PET-OMat-S (machine-learned potential) gives a substitutional As impurity at the Si site (site 2 of 2) in Ni2Pt4GeSi2 [Pm] (1 in 8) a substitution energy E_sub of 1.7 eV.
DFT-PBEsol gives a substitutional Si impurity at the N site (site 2 of 2) in Mg2SrN2 [P4mm] (1 in 16) a substitution energy E_sub of 2.3 eV.